BiTiWO₆ (space group No. 5) by r2SCAN+U → density ρ 7.63 g/cc
MnF₅ (space group No. 62) by r2SCAN+U+rVV10 → density ρ 3.21 g/cc
Sc2IrGe2 (space group P4/mbm) by DFT (r2SCAN) → density ρ 8.20 g/cc
Ba₃Y₂WO₉ (space group No. 71) by DFT (r2SCAN) → density ρ 6.54 g/cc
Ce₃NS₃ (space group No. 62) by DFT (r2SCAN) → density ρ 5.41 g/cc
InMoO₄F (space group No. 12) by DFT (r2SCAN) → density ρ 4.09 g/cc
C₄H₁₀N₈O₆Sr (space group No. 2) by r2SCAN+rVV10 → density ρ 2.18 g/cc
MoS₂ (space group No. 194) by r2SCAN+rVV10 → density ρ 4.50 g/cc [measured: density = 5.024 g/cm³]
C₁₅H₁₇ClN₂O (space group No. 2) by r2SCAN+rVV10 → density ρ 1.42 g/cc
Ba2Sr2Ca (space group Immm) by DFT (r2SCAN) → density ρ 2.86 g/cc
La₂IrGe₃ (space group No. 69) by DFT (r2SCAN) → density ρ 8.27 g/cc
CuMnO₃F (space group No. 74) by r2SCAN+U → density ρ 5.38 g/cc
SrNi₂BiSb (space group No. 11) by DFT (r2SCAN) → density ρ 8.22 g/cc
TiTaO₄ (space group No. 65) by r2SCAN+U → density ρ 7.07 g/cc
Bi₂WO₆ (space group No. 36) by DFT (r2SCAN) → density ρ 9.43 g/cc [measured: Bi2WO6 (Pca21): density = 9.5 g/cm³]
BOF (space group Cm) by r2SCAN+rVV10 (remark: elastically unstable) → density ρ 2.31 g/cc
Ba₃Cu₂Zn₂Sb₄ (space group No. 164) by r2SCAN+rVV10 → density ρ 6.10 g/cc
RaSrCo₂O₆ (space group No. 38) by r2SCAN+U → density ρ 6.70 g/cc, formation enthalpy with spin-orbit coupling -1.885 eV per atom
Ba₂NiPd₃Sb₄ (space group No. 115) by DFT (r2SCAN) → density ρ 7.87 g/cc
La₁₀NiSi₅ (space group No. 42) by DFT (r2SCAN) → density ρ 5.85 g/cc
SrLaAgTe₃ (space group No. 63) by r2SCAN+rVV10 (remark: elastically unstable) → density ρ 6.08 g/cc
V2CoPt (space group P4/mmm) by DFT (r2SCAN) → density ρ 11.5 g/cc
Hf5Al3 (space group P63/mcm) by DFT (r2SCAN) → density ρ 10 g/cc
Ta₂NbSe₄S₂ (space group No. 156) by r2SCAN+rVV10 → density ρ 6.98 g/cc
TaC₂H₆TeCl₅ (space group No. 36) by r2SCAN+rVV10 → density ρ 3.30 g/cc
Ni₃PdZn₄ (space group No. 166) by DFT (r2SCAN) (remark: elastically unstable) → density ρ 9.24 g/cc
MnIr5Al6 (space group Cmmm) by DFT (r2SCAN) → density ρ 12.3 g/cc
Ba₂CaZn₃F₁₂ (space group No. 166) by DFT (r2SCAN) → density ρ 4.78 g/cc
Ti4Zn3 (space group P6/mmm) by DFT (r2SCAN) → density ρ 5.97 g/cc
Cs₂CO₃ (space group No. 194) by DFT (r2SCAN) (remark: elastically unstable) → density ρ 4.19 g/cc [measured: Cs2CO3 (monoclinic, P21/c): density = 4.24 g/cm³ (298 K)]
CoRh₄CuGa₂ (space group No. 123) by DFT (r2SCAN) → density ρ 10.7 g/cc
Pd8Se (space group P-62m) by DFT (r2SCAN) → density ρ 11.2 g/cc